- LaY2H6F3 (R-3m): revPBE (remark: doubtful: it includes the strain energy of another functional's geometry) formation energy referenced to the P6/mmm phases of LaH2F and YH2F 6.117 meV atom⁻¹